{"compound": "Na2CO3", "space_group": "C2/m", "system": "+2% biaxial strain in the (010) plane", "method": "PBE", "remark": "doubtful", "hole effective mass m_h* harmonically averaged over directions [m₀]": 3.051}